Within MACE-MPA-0 (machine-learned potential), Zr4CdAg in P4/mmm, tetragonal is found to have a lowest zone-center optical phonon frequency (negative if imaginary) of 59.83 1/cm.
Within GGA-PBEsol, Tl2PdCl3Br in Amm2 (-1.6% uniaxial strain along [001]) is found to have a lowest zone-center optical phonon frequency (negative if imaginary) of 33.80 1/cm, a mean electronic dielectric constant ε∞ of 4.326 and a long-wavelength index of refraction (isotropic average) of 2.080.
InAl3P2As2 in R3m, rhombohedral (biaxially strained by +2% in the (0001) plane) was studied in r²SCAN, where its lowest zone-center optical phonon frequency (negative if imaginary) equals 55.56 1/cm, its mean electronic dielectric constant ε∞ equals 8.447 and its long-wavelength index of refraction (isotropic average) equals 2.906.
KLaTe2 in R-3m, rhombohedral was studied in GGA-PBEsol, where its lowest zone-center optical phonon frequency (negative if imaginary) equals 87.71 1/cm, its mean electronic dielectric constant ε∞ equals 6.449, its long-wavelength index of refraction (isotropic average) equals 2.539 and its birefringence Δn (ne − no) equals -0.426.
Within r2SCAN+rVV10, ScBiSb2Te6 in R3m is found to have a lowest zone-center optical phonon frequency (negative if imaginary) of 16.36 1/cm.
Within r²SCAN, Mg2Hg3Se3Te2 in R3m, rhombohedral is found to have a lowest zone-center optical phonon frequency (negative if imaginary) of 15.78 1/cm.
Within r2SCAN+D3(BJ), ZrTiS6 in Pm, monoclinic (+3.6% shear deformation between [010] and [001]) is found to have a lowest zone-center optical phonon frequency (negative if imaginary) of 67.82 1/cm.
Hg5SeTe4 in I-4, tetragonal was studied in PET-OMAD-S (machine-learned potential), where its lowest zone-center optical phonon frequency (negative if imaginary) equals 17.51 1/cm.
Within r²SCAN, HfZr3Ga4Sb4 in I4mm, tetragonal is found to have a lowest zone-center optical phonon frequency (negative if imaginary) of 54.70 1/cm.
Cd2HgS3 in P3m1 was studied in r²SCAN, where its lowest zone-center optical phonon frequency (negative if imaginary) equals 25.53 1/cm, its average lattice thermal conductivity at room temperature equals 2.251 W m⁻¹ K⁻¹, its basal-plane (⊥ c) lattice thermal conductivity at room temperature equals 2.614 W m⁻¹ K⁻¹, its κL along the c axis at room temperature equals 1.525 W m⁻¹ K⁻¹ and its orientation-averaged phonon thermal conductivity at room temperature for isotopically pure material equals 2.290 W m⁻¹ K⁻¹.
InAl4SbAs4 in Imm2 was studied in GGA-PBEsol, where its lowest zone-center optical phonon frequency (negative if imaginary) equals 49.90 1/cm.
AsSeCl in C2/m (at 1 GPa) was studied in DFT-LDA, where its lowest zone-center optical phonon frequency (negative if imaginary) equals 71.68 1/cm.